With r2SCAN, we obtain for iron niobium oxide (FeNb2O3) [P4/mmm] a shear modulus of 129 GPa and a Young's modulus of 328 GPa.
Calculations on manganese ruthenium silicide (Mn3RuSi) [P212121] with r2SCAN yield a shear modulus of 80 GPa and a Young's modulus of 201 GPa.
Calculations on barium gadolinium oxide (Ba3Gd2O7) [I4/mmm] with r2SCAN yield a shear modulus of 49 GPa and a Young's modulus of 126 GPa.
With r2SCAN, we obtain for CsMgF3 [Pm-3m] a shear modulus of 43 GPa and a Young's modulus of 107 GPa.
With r2SCAN, we obtain for Cs4LiMgFe2(CN)12 [R-3m] a shear modulus of 10 GPa and a Young's modulus of 29 GPa.
Calculations on BC2W3 [P-6m2] with r2SCAN yield a shear modulus of 205.3 GPa and a Young's modulus of 519 GPa.
Calculations on ScCo2Tl intermetallic [Pmma] with PBEsol yield a shear modulus of 47 GPa and a Young's modulus of 122 GPa.
With r2SCAN, we obtain for ilmenite sodium antimonate a shear modulus of 42 GPa and a Young's modulus of 108 GPa.